Calculations on a full inhibitor layer of p-toluidine (bound by toluidine → C7H8N* + ½ H2) on bare Mo(110) (1.54 nm² cell, 2.0 molecules per nm²) with r2SCAN+rVV10 yield a mean d(C-Mo) of the bonds to the surface of 2.43 angstrom, a mean d(N-Mo) of the bonds to the surface of 2.27 angstrom, a mean charge of a molecule's largest adsorbed fragment from Bader analysis of -1.54 e and a μ_cell(inhibited) − μ_cell(uninhibited), positive for the positive end outward of 1.73 e Å.